orthorhombic MgPt₄Ni₂Pd₂ [Imm2, no. 44]
functional: HSE06
net magnetization: 0.4 μ_B/atom

monoclinic In₄AsSb₃ [Pm, no. 6], neutral Sb monovacancy (site 3 of 3), 32-atom cell
functional: r²SCAN
mean outward relaxation of the nearest neighbours around the defect: -0.260 Å
largest atomic shift in the host crystal: 0.917 Å

triclinic SrMo₆PS₇ [P1, no. 1], middle pair
functional: r2SCAN+D3(BJ)+SOC
remark: doubtful: the cells may differ in a second way, such as a distortion that only some of them made, so their differences needn't come from the stated change
electronic DOS in a window of about ±0.4 eV centered on the Fermi energy: 0.437 states/eV per atom

rhombohedral CaIn₂PbBr₆ [R3, no. 146]
functional: PBEsol
ΔEf: -1.2 eV per atom

trigonal antimony telluride [P3̄m1, no. 164], 2D form, 2 layers
functional: HSE06+D3
EA: 4.2 eV

tetragonal Ti₂ZnSn [P4/mmm, no. 123], Sb-on-Sn substitution, 1 in 8
functional: r²SCAN
electronic DOS in a window of about ±0.4 eV centered on the Fermi energy: 0.694 states/eV per atom

hexagonal La₂Ni₂GeAs [P6̄m2, no. 187], Si-on-Ge substitution, 1 in 4
functional: r2SCAN+rVV10
electronic DOS in a window of about ±0.4 eV centered on the Fermi energy: 0.656 states/eV per atom

tetragonal Ba₂ThS₆ [P4₂/nmc, no. 137]
functional: r2SCAN-L
remark: doubtful: it includes the strain energy of another functional's geometry
ΔEf: -1.9 eV per atom